1. BiTeS [C2/m], +2.4% uniaxial strain along [010]: LDA total energy per atom referenced to zero strain 2.313 meV/atom, σ_uniaxial (tensile > 0) 1.062 GPa
2. ilmenite sodium niobate, +1% biaxial strain in the (0001) plane: r²SCAN total energy per atom referenced to zero strain 2.360 meV/atom, average of the two in-plane principal stresses (tension taken as positive) 2.920 GPa
3. Al2BAs3 [P3m1], +3% biaxial strain in the (0001) plane: MACE-MPA-0 (machine-learned potential) total energy per atom referenced to zero strain 17.78 meV/atom, average of the two in-plane principal stresses (tension taken as positive) 4.520 GPa
4. C54 RuAl2, -0.5% biaxial strain in the (100) plane: rev-vdW-DF2 total energy per atom referenced to zero strain 0.830 meV/atom, average of the two in-plane principal stresses (tension taken as positive) -1.922 GPa